Crystal  Symmetry  System  Theory  Remark  Result
V_S + N near the interface of amorphous HfO₂ on single-layer MoS₂  -  1.5 Å from interface 1 in monolayer MoS₂  HSE06+D3(BJ)  one site in one model; not checked against measurements  binding energy (positive if bound) relative to a free N atom (charge +1 before and after) 6.01 eV; binding energy (positive if bound) relative to a free N atom (charge 0 before and after) 5.91 eV; binding energy (positive if bound) relative to a free N atom (Fermi level at the VBM of monolayer MoS2) 6.01 eV; binding energy (positive if bound) relative to a free N atom (Fermi level at mid-gap of monolayer MoS2) 6.06 eV; binding energy (positive if bound) relative to a free N atom (Fermi level at the CBM of monolayer MoS2) 6.31 eV
tetragonal SrTiO3  I4/mcm  Mn on Ti's site, charge 0, spin 3/2, about C1 symmetry  r²SCAN on HSE06 geometries  some of the distortion may be the host's own; its structure isn't quite that of the measured centre  net spin on all the Mn atoms 2.74 electrons; net spin on all the O atoms 0.23 electrons; net spin on all the Sr atoms 0.01 electrons; net spin on all the Ti atoms 0.02 electrons
the aqueous cleavage of the Si-C bond of SiH-CH2 at a corner of the cage Si4(CH2)6, whose other corners bear H (a cluster model of SiC) by OH⁻  -  3 further explicit waters, etchant at 1 mol/L, direct path with no adduct  PBE0-D3(BJ)/SMD//B3LYP-D4  this method missed its lab check  Gibbs energy of the reactant complex relative to the separated reactants (25 °C) 32.8 kJ/mol; Gibbs energy of the first transition state relative to the separated reactants (Si-O forms and Si-C breaks, 25 °C) 140.2 kJ/mol; Gibbs energy of the intermediate relative to the separated reactants (with the bond broken and a new group on the center, 25 °C) 122.5 kJ/mol; Gibbs energy of the second transition state relative to the separated reactants (H transfer, 25 °C) 123.1 kJ/mol; Gibbs energy of the product complex relative to the separated reactants (25 °C) -54.0 kJ/mol
Ga-Zn-O in the amorphous phase (Ga:Zn at. ratio 2:1)  -  O atom (bonded to 3 Ga; 2.68 Å from the defect) at an O vacancy with one H 2.6 Å away (charge -1; as H on metal; the missing O was bonded to 3 Ga; the metals nearest to the vacant site are Ga at 1.4 Å, Ga at 1.6 Å, Ga at 2.2 Å, Ga at 3.4 Å and Zn at 3.4 Å)  LAK on r²SCAN geometries  such values missed their lab check; a learned potential made the glass; metals trap two of the electrons  quadrupole coupling C_Q of ¹⁷O 5.50 MHz
ZnInGaO₄ (indium gallium zinc oxide)  R3m  Al interstitial defect, modeled as ordered, q = +3 defects at 1E20/cm³, 300 K, single-mode relaxation-time approximation, no phonon scattering by electrons or holes  PBEsol (partly with r²SCAN force constants) + T-matrix and Boltzmann transport  the same calculation in r2SCAN missed its lab check on dopants that give free carriers; the defect's scattering is probably a little low; the real, disordered material conducts heat much less well  phonon frequency (below which 50% of the heat is carried) 1.1 THz; phonon mean free path (below which 50% of the heat is carried) 310 nm
gas-phase dissociative electron attachment e⁻ + Si(OMe)3(Me-amd) → Si(OMe)3 + Me-amd⁻  -  Me-amd: N,N'-dimethylacetamidinato  B2GP-PLYP-D3(BJ)//ωB97X-D3(BJ)  not checked against measurements  thermochemical threshold energy at 0 K 2.72 eV
4H-silicon carbide  P6₃mc  Mg–B defect pair (Mg_Si–B_Si), 4H polytype, charge 0, spin 3/2, on the quasi-cubic site of Si and the quasi-cubic site of Si, about C1 symmetry, nucleus: C with 1 B at 1.77 Å and 3 Si at 1.89 to 1.90 Å, 2.62 Å from the atom with the most spin  r²SCAN on HSE06 geometries  the ground state is unsure  net spin on the atom (in its Voronoi cell) 0.116 electrons
Si₃H₈(ads) → SiH₃SiH₂(ads) + SiH₃(ads) on Mo₃Si(110) (Si termination, I precoverage 5.9 nm⁻²)  -  supercell area of 1.35 nm²  harmonic transition-state theory on RPBE//rev-vdW-DF2  an adsorbed state may be short-lived; the layer rearranges into a higher form than its reference, and a lower one may exist; no saddle, and the path may rise further  log10 of the backward rate constant in s⁻¹ (300 °C, per site at unit coverages) 1.6
splitting of Ru(CH₂CHCHCH₂)(CO)₃* into Ru(CH₂CHCHCH₂)(CO)₂* and CO* on the (0001) face of ruthenium with preadsorbed oxygen at 10.1 × 10¹⁴ cm⁻²  -  supercell area of 1.59 nm²  harmonic transition-state theory on r²SCAN+rVV10//rev-vdW-DF2  the same calculation in rev-vdW-DF2 missed its lab check on clean surfaces' barriers; the barrier may be too high, as the path starts above the reactants' lowest state; the saddle has no imaginary mode on a rigid slab; may be too fast, as any rise to the separated fragments isn't counted  log10 of the reaction probability per collision from the gas (300 °C, if the layer doesn't block it) 0.0
gaseous PtF5I  -  -  r²SCAN-D4//ωB97X-D3(BJ)  the singlet is spin-contaminated, so the true gap may be twice this; strong spin-orbit coupling is left out  energy of the singlet relative to the triplet 5.8 kJ/mol
gas-phase formation of Ni(CH₃S)Cl and HCl from NiCl₂ and CH₃SH by protonolysis  -  -  r²SCAN-D4//ωB97X-D3(BJ)  the same calculation in ωB97M-V missed its lab check on transition metals' reaction enthalpies  reaction enthalpy at 298 K 27.2 kJ/mol
Ga vacancy near the SiO₂ interface on both polar faces of GaN  -  d = 3.3 Å from interface 1 into GaN, (0001) Ga-face of GaN abutting SiO₂, NN: 4 N  HSE  one site in one model; this method missed its lab check  isotropic N-14 hyperfine coupling of the atom with the most spin (charge state -1) 18.3 MHz
non-crystalline Ru₅₄Ta₃₆C₁₀  -  melt-quench model  GGA-PBEsol  a learned potential made the glass  shortest distance from C to the nearest C 2.85 Å; shortest distance from C to the nearest Ta 2.08 Å; shortest distance from C to the nearest Ru 1.94 Å; shortest distance from Ta to the nearest Ta 2.64 Å; shortest distance from Ta to the nearest Ru 2.36 Å; shortest distance from Ru to the nearest Ru 2.38 Å
SiH3SiH2SiH2 adsorbed on Co/Si-terminated CoSi(100) precovered with 13.7 Si per nm²  -  1.17 nm² cell  rev-vdW-DF2  this method missed its lab check on clean surfaces; an adsorbate has partly split; an adsorbed state may be short-lived; the clean surface was searched harder than the layer  change in adsorption energy from the clean surface (positive if weaker) 2.44 eV
Al(Me-amd)(C₂H₅) adsorbate on Al-terminated NiAl(100)  -  Me-amd: N,N'-dimethylacetamidinate  RPBE//rev-vdW-DF2  the same calculation in rev-vdW-DF2 missed its lab check  formation energy (against Al(s), CH4(g), NH3(g) and H2(g)) 4.70 eV
H2 adsorbed on Al-terminated γ-TiAl(110) precovered with 17.5 Al per nm²  -  supercell area of 1.37 nm²  rev-vdW-DF2  this method missed its lab check on clean surfaces; an adsorbed state may be short-lived  adsorption energy (negative if bound) -0.04 eV; change in adsorption energy from the clean surface (positive if weaker) 0.01 eV
Ir substituted for one N atom 4.3 Å below the TiN(100) surface  -  -  RPBE on rescaled rev-vdW-DF2 geometries  the same calculation in rev-vdW-DF2 missed its lab check on pure metals  substitution energy (Ir taken from solid Ir, N returned to gaseous NH3 minus 3/2 H2) 6.23 eV
O vacancy near the interface of a-Al₂O₃ on ML WSe₂  -  depth 4.3 Å in a-Al₂O₃ from interface 2, 3-fold Al-coordinated site, E_F = E_V(1L-WSe₂), O₂ molecule as reference  r²SCAN+rVV10  one site in one model; not checked against measurements  formation energy (charge +1) 5.28 eV; formation energy (charge 0) 6.47 eV
Ga-Zn-O in the amorphous phase (Ga:Zn at. ratio 1:5)  -  O atom (bonded to 1 Ga and 2 Zn; 2.64 Å from the defect) at an O vacancy holding two H (charge 0; as two H on metals; the missing O was bonded to 1 Ga and 3 Zn; nearest metals Zn at 1.6 Å, Ga at 2.0 Å, Zn at 2.2 Å, Zn at 2.3 Å and Ga at 3.3 Å)  r²SCAN  not checked against measurements; a learned potential made the glass; with the core hole its sign may differ  initial-state O 1s binding-energy shift (relative to its element's mean in the defect-free film) -0.25 eV; initial-state O 1s binding-energy shift (relative to the same atom without the defect) -0.09 eV
α-alumina  -  Ga–C defect pair (Ga_Al–C_Al), charge 0, spin 1/2, about C1 symmetry, nucleus: O with 4 Al at 1.84 to 1.97 Å, 2.57 Å from the atom with the most spin  DD-PBE0 on HSE06 geometries  this charge is never the stable one  isotropic ¹⁷O hyperfine coupling a -6.62 MHz; axial ¹⁷O hyperfine coupling b (A∥ = a + 2b) -2.72 MHz; quadrupole coupling eQVzz/h of ¹⁷O 2.62 MHz; net spin on the atom (in its Voronoi cell) 0.017 electrons
As₂Se₃ (arsenic triselenide)  C2/m  Co interstitial defect  DD-RSH-CAM  a lower state may be missing; less sure for a partly filled d or f shell; this method missed its lab check  transition level above valence band (+2/0) 0.64 eV; transition level below conduction band (+2/0) 0.30 eV
m-zirconia  -  Rh-on-Zr substitution, charge 0, spin 1/2, about C1 symmetry, nucleus: O with 1 Rh at 1.90 Å and 2 Zr at 2.10 to 2.19 Å, 1.9 Å from the atom with the most spin  HSE  -  net p spin on the atom (in its PAW sphere) 0.104 electrons
MgO  Fm-3m  Cr on Mg's site, charge 0, spin 2, about D4h symmetry, nucleus: O with 1 Cr at 2.07 Å and 5 Mg at 2.12 to 2.13 Å, 2.07 Å from the atom with the most spin, mean of 2 alike  r²SCAN on HSE06 geometries  -  quadrupole coupling eQVzz/h of ¹⁷O -1.31 MHz; net spin on the atom (in its Voronoi cell) 0.034 electrons
non-crystalline In–Ga–Zn oxide with [In]:[Ga]:[Zn] = 2:3:1  -  Ga atom (bonded to 4 O at 1.79 to 1.95 Å), defect-free, melt-quenched sample 4  LAK on r²SCAN geometries  such values missed their lab check; a learned potential made the glass  quadrupole coupling C_Q of ⁷¹Ga -17.8 MHz
Ga-Zn-O in the amorphous phase (Ga:Zn at. ratio 1:1)  -  O atom (bonded to 4 Zn; 2.82 Å from the defect) at an O vacancy holding one H (charge -1; as H on metal; the missing O was bonded to 2 Ga and 2 Zn; nearest metals Ga at 1.7 Å, Zn at 2.1 Å, Ga at 2.3 Å, Zn at 2.4 Å and Zn at 2.8 Å)  r²SCAN  not checked against measurements; a learned potential made the glass; it may ionize in a larger cell; metals trap two of the electrons; without the cell's charged background, about 0.2 eV higher per unit of positive charge; with the core hole its sign may differ  initial-state O 1s binding-energy shift (relative to its element's mean in the defect-free film) -0.26 eV; initial-state O 1s binding-energy shift (relative to the same atom without the defect) 0.06 eV
CN adsorbed on Al/Ru-terminated RuAl(110)  -  supercell area of 1.01 nm²  rev-vdW-DF2  not checked against measurements  mean formation energy per adsorbate (1.0 per nm², against CH4(g), NH3(g) and H2(g)) 1.73 eV; mean formation energy per adsorbate (3.0 per nm², against CH4(g), NH3(g) and H2(g)) 1.78 eV; mean formation energy per adsorbate (3.9 per nm², against CH4(g), NH3(g) and H2(g)) 1.77 eV; mean formation energy per adsorbate (5.9 per nm², against CH4(g), NH3(g) and H2(g)) 1.87 eV; mean formation energy per adsorbate (7.9 per nm², against CH4(g), NH3(g) and H2(g)) 1.93 eV; mean formation energy per adsorbate (9.9 per nm², against CH4(g), NH3(g) and H2(g)) 2.36 eV
wurtzite Al₀.₆₇Sc₀.₃₃N(0001) sandwiched between short-circuited Ru(0001) electrodes  -  8 cation planes thick, ordered alloy with zigzag chains of the rarer cation, hcp Ru strained to fit the film, abrupt single-domain model, with 1/3 N added for each outermost cation at its top interface, polarized toward the top interface, planes counted from the interface that the polarization points away from  r²SCAN+rVV10  not checked against measurements  out-of-plane polar cation-anion offset in cation plane 7 0.51 Å; out-of-plane polar cation-anion offset in cation plane 8 0.56 Å
β-Si₃N₄(0001) functionalized with 6.0 NH₂ and 6.0 NH per square nanometer  -  reaction N-Ta(NMe2)4* + NH3 + NH3 → N-Ta(NH2)(NMe2)3* + HNMe2 + NH3 (co-reactant's ligand exchange; following N-H* + Ta(NMe2)5 → N-Ta(NMe2)4* + HNMe2; the grafted Ta is bonded to one NH of the surface), cell area 1.50 nm²  HSE06-D3(BJ)//r²SCAN+rVV10  -  calculated gap of the thin slab with its surface states (before the step) 4.13 eV; highest occupied level of the slab (before the step, relative to vacuum) -4.94 eV; lowest unoccupied level of the slab (before the step, relative to vacuum) -0.81 eV; calculated gap of the thin slab with its surface states (after the step, with any gaseous product gone) 4.17 eV; highest occupied level of the slab (after the step, with any gaseous product gone, relative to vacuum) -5.05 eV; lowest unoccupied level of the slab (after the step, with any gaseous product gone, relative to vacuum) -0.88 eV
elementary step Ir(CH₃C(O)CHC(CH₂)O)(acac)2* -> Ir(acac)2* + CH₃C(O)CHC(CH₂)O* over Ir(100)  -  acac: acetylacetonate  rev-vdW-DF2  this method puts whole depositions too far uphill  reaction energy (each species adsorbed separately) -1.23 eV
reaction Mo(C6H6)2* → Mo(C6H6)* + C6H6* on Si-terminated tetragonal MoSi2(112) precovered with 1.2 C6H6 per nm²  -  supercell area of 1.65 nm²  optB88-vdW//rev-vdW-DF2  the same calculation in rev-vdW-DF2 missed its lab check on clean surfaces' barriers; the path may rise further; any barrier to entering the layer is left out; only an estimate, as no saddle converged  energy of the transition state relative to the gas-phase reactant -1.16 eV
atomic Cu on H-precovered (19.2 nm⁻²) Al-terminated θ-CuAl₂(001)  -  supercell area of 1.46 nm²  RPBE//rev-vdW-DF2  the same calculation in rev-vdW-DF2 missed its lab check on clean surfaces  formation energy (against Cu(s)) -0.24 eV
hydroxylated α-quartz SiO₂(0001) (9.7 geminal silanols/nm²)  -  ordered monolayer of the aminosilane C10H16F9NSi (O-H* + R-SiMe2(NMe2) → O-SiMe2R* + HNMe2, R = 1H,1H,2H,2H-perfluorohexyl), 2.44 molecules/nm², 2 per cell  rev-vdW-DF2  -  number of gauche bonds in the tails 0 per cell; mean number of bonds to the surface 1 per molecule; mean bond length from the molecule's Si to the surface's O 1.69 Å